Computed values

Task: estimate the rev-vdW-DF2 result for an adatom of P on free-standing monolayer 2H-MoSe2 (remark: the same atoms are lower as another defect; not checked against measurements).
Answer: binding energy of the free neutral atom to the sheet (positive if bound) 0.68 eV

Task: estimate the rev-vdW-DF2 result for Bi adsorbed on free-standing single-layer 2H-MoTe₂ (remark: not checked against measurements).
Answer: binding energy of the free neutral atom to the sheet (positive if bound) 0.46 eV

Task: estimate the HSE06 hybrid DFT result for an adatom of C on free-standing monolayer 1T-SnS2 (remark: the same atoms are lower as another defect; not checked against measurements).
Answer: binding energy of the free neutral atom to the sheet (positive if bound) 3.11 eV

Q: What does r2SCAN+rVV10 give for Cr adsorbed on free-standing single-layer 2H-WSe₂ (remark: not checked against measurements)?
A: The binding energy of the free neutral atom to the sheet (positive if bound) is 0.89 eV.

Q: What does r2SCAN+rVV10 give for I adsorbed on free-standing single-layer 2H-WS₂ (remark: not checked against measurements)?
A: The binding energy of the free neutral atom to the sheet (positive if bound) is 0.54 eV.

Q: What does rev-vdW-DF2 give for Pt interstitial inside the layer of free-standing monolayer 2H-MoS₂ (remark: the same atoms are lower as another defect; not checked against measurements)?
A: The binding energy of the free neutral atom to the sheet (positive if bound) is -1.31 eV.

Q: What does rev-vdW-DF2 give for K adatom on free-standing monolayer h-BN (remark: not checked against measurements)?
A: The binding energy of the free neutral atom to the sheet (positive if bound) is 0.19 eV.

Q: What does HSE06 hybrid DFT give for one Au adatom on the Se-terminated face of free-standing Janus WSSe monolayer (2H phase) (remark: not checked against measurements)?
A: The binding energy of the free neutral atom to the sheet (positive if bound) is 0.39 eV.

Task: estimate the rev-vdW-DF2 result for adsorbed Au atom (Au_ad) on free-standing monolayer 1T-PtSe₂ (remark: not checked against measurements).
Answer: binding energy of the free neutral atom to the sheet (positive if bound) 1.46 eV